First-principles data

| crystal | space group | system | method | remark | result |
|---|---|---|---|---|---|
| anatase TiO2 with 1 Al for Ti and 1 interstitial Li in 16 formula units | - | lowest arrangement found, stress-free, space group C2, the ideal anatase cell's axes a ≤ b | LDA | the same calculation in r2SCAN+rVV10 missed its lab check | soft-mode frequency along a 248 cm-1; soft-mode frequency along b 248 cm-1; soft-mode frequency along c 92 cm-1; soft-mode share of the ionic permittivity along a 0.20; soft-mode share of the ionic permittivity along b 0.20; soft-mode share of the ionic permittivity along c 0.11 |
| cubic molybdenum | #229 | freestanding 1.64-nm-diameter nanowire oriented along the [111] direction, 37 atoms/cell | PBEsol + non-self-consistent spin-orbit coupling on rescaled r2SCAN geometries | - | density of states at the Fermi level 0.805 states/(eV atom) |
| Ti-site-substituted SrTiO3 in the perovskite structure (3 Sn per 8 f.u.) | - | single SQS, zero stress, space group P1, pseudocubic axes with a ≤ b ≤ c | PBEsol on r2SCAN+rVV10 geometries | this method missed its lab check | optical permittivity along a 5.31; optical permittivity along b 5.32; optical permittivity along c 5.22 |
| atomic C adsorbed on N-terminated ε-TaN(10-11) | - | - | RPBE//rev-vdW-DF2 | the same calculation in rev-vdW-DF2 missed its lab check | formation energy (against CH4(g) and H2(g)) 1.99 eV |
| a-HfO2 slab with 6.7 surface OH per nm² | - | reaction [C4H9N]H* + HfCp(NMe2)3 → [C4H9N]Hf(C5H5)(NMe2)2* + HNMe2 (HfCp(NMe2)3 = (cyclopentadienyl)tris(dimethylamido)hafnium) at a full inhibitor layer of butylamine (bound by BuNH2 + OH* → C4H10N* + H2O; 4.2 per nm²), at a gas pressure of 10 Pa, in a 1.19 nm² simulation cell | transition-state theory on rev-vdW-DF2//r2SCAN+rVV10 | not checked against measurements; a higher saddle may lie on the way; one patch of a glass that a learned potential made; with estimated vibrations | log10 of the net rate per site in s⁻¹, ignoring competing reactions (150 °C) -36.5; log10 of the net rate per site in s⁻¹, ignoring competing reactions (250 °C) -30.9; log10 of the net rate per site in s⁻¹, ignoring competing reactions (350 °C) -27.1 |
| wurtzite AlN | - | (0001) film at +2% biaxial strain | r²SCAN | not checked against measurements | longitudinal sound speed along c at open circuit 10.72 km/s |
| a-InGaZnO (In:Ga:Zn = 2:2:1) | - | O atom (bonded to 1 In, 1 Ga and 1 Zn; 3.71 Å from the defect) at interstitial H (charge -1; as H on metal; nearest metals Zn at 1.6 Å, In at 2.1 Å, Ga at 2.7 Å, In at 2.8 Å and In at 3.3 Å) | LAK on r2SCAN geometries | such values missed their lab check; a learned potential made the glass; usually not the lowest form at this charge; includes a lasting rearrangement of the glass | quadrupole coupling C_Q of ¹⁷O 5.82 MHz |
| Si0.5Ge0.5(100), with OH on each dimer's Si and H on its Ge, on alternate sides of the row | - | etch step (*Ge)(*GeH)(*Si)Si(OH) + HF(g) → (*GeH)(*Si)SiF(OH) + *GeH (HF breaking the Si-Ge back bond), at the Si that starts bonded to O at 1.66, Si at 2.36, Ge at 2.39 and Ge at 2.47 Å, whose 2.39 Å bond breaks, 1.22 nm² cell | r2SCAN+rVV10 | one random arrangement of the alloy | Si-F distance at the transition state (a bond that the reaction forms) 2.06 Å; Ge-H distance at the transition state (a bond that the reaction forms) 1.74 Å; F-H distance at the transition state (a bond that the reaction breaks) 1.31 Å; Si-Ge distance at the transition state (a bond that the reaction breaks) 2.75 Å; lower bound on the transition state's imaginary frequency 806 cm-1 |
| bond scission of adsorbed CCHC(C)CHO that gives CCHC(C)CO* and H* on ruthenium (10-11) | - | - | harmonic transition-state theory on optB88-vdW//rev-vdW-DF2 | the same calculation in rev-vdW-DF2 missed its lab check on barriers | log10 of the forward rate constant in s⁻¹ (200 °C) 5.3; log10 of the forward rate constant in s⁻¹ (300 °C) 6.7; log10 of the forward rate constant in s⁻¹ (400 °C) 7.7; log10 of the backward rate constant in s⁻¹ (300 °C, per site at unit coverages) 6.6 |
| a-InGaZnO4 at a low density of 5.53 g/cm³ | - | O atom (bonded to 1 In, 2 Ga and 1 Zn at 1.91 to 2.39 Å), non-defective cell, melt-quench realization 5 | HSE06 on r2SCAN geometries | such values missed their lab check; a learned potential made the glass | quadrupole coupling C_Q of ¹⁷O -2.21 MHz |
| bare β-Si3N4(0001) | - | O atom (in C2H5O; bonded to C, and to Si of the surface) of reacted EtOH (split into C2H5O (on Si) and H (on N)), coverage 0.67 per nm² | r2SCAN+rVV10 | the surface is metastable, as it has a lower form; other products may be lower | bond length O-C 1.43 Å; bond length O-Si (to the surface) 1.60 Å; height above the adsorbate-free surface's top heavy atom 1.2 Å |
| a-InGaZnO (In:Ga:Zn = 5:1:6) | - | O atom (neighbours Zn at 1.91 Å (which has 4 O), In at 2.15 Å (5 O), In at 2.35 Å (6 O), In at 2.43 Å (6 O); 2.79 Å from the defect) at an O vacancy (charge +2; the missing O was bonded to 2 In and 2 Zn; nearest metals Zn at 1.9 Å, In at 2.2 Å, In at 2.3 Å, Zn at 2.6 Å and Ga at 3.2 Å), 1 eV broadening applied, energy calibrant: measured ZnO peak | r2SCAN with a full core hole | such values missed their lab check; a learned potential made the glass | onset of the O K-edge absorption (where the cross-section reaches 0.25 Mb) 531.15 eV; centroid of the O K-edge absorption (over 528 to 548 eV) 538.17 eV; peak energy of the O K-edge absorption (1st of 4 peaks) 533.4 eV; peak energy of the O K-edge absorption (2nd of 4 peaks) 537.0 eV; peak energy of the O K-edge absorption (3rd of 4 peaks) 542.8 eV; peak energy of the O K-edge absorption (4th of 4 peaks) 546.4 eV |
| (103) twin boundary of C54-type TiSi2 | - | with a the shortest axis and c the longest | r²SCAN | - | radius of the largest interstitial hole, to the nearest nucleus 1.96 Å |
| gallium monophosphide | - | phosphorus–gallium divacancy (V_P–V_Ga), charge -1, spin 1/2, about Cs symmetry, nucleus: Ga with 3 P at 2.31 to 2.32 Å, 4.21 Å from the atom with the most spin | PBEsol on HSE06 geometries | this charge is never the stable one | net spin on the atom (in its Voronoi cell) 0.149 electrons |
| densified a-SiO2 | - | one HF molecule | r2SCAN on r2SCAN+rVV10 geometries | not checked against measurements; the glass is a bond-switching model | solution energy at the lowest site (from the free gas, negative if bound, median over 5 cells) -0.31 eV |
| Bi at the Σ3 (112)[1-10] symmetric tilt grain boundary in fcc Cu | - | one solute atom per 0.63 nm² | GGA-PBEsol | only its sign in r2SCAN was checked against measurements | Rice-Wang change in the work of separation per solute atom (negative if embrittling) (solute left where the cleavage finds it) -1.28 eV |